Simulation summary

| crystal | symmetry | case | theory | ΔE_f [eV] |
|---|---|---|---|---|
| BaSrHf2O6 | Cmmm | neutral Sr interstitial, 30-atom cell, from the pure elements | GGA-PBE | 6.39 |